Calculated properties

According to PBEsol, tetragonal Ga₄SnBi₂Se (I4̄2m, no. 121) has a formation energy of -0.1 eV per atom. According to AM05, rhombohedral Na₄BaSb₂ (R3̄m, no. 166) has a formation energy of -0.6 eV per atom.